Computed values

At the HSE06 level, vanadium (V, which isn't a vacancy) on C's site in 3C-SiC (space group F-43m) shows a closest vanadium–carbon distance, charge state 0 of 2.16 Å and an off-center displacement of V (charge state 0) of 1.30 Å.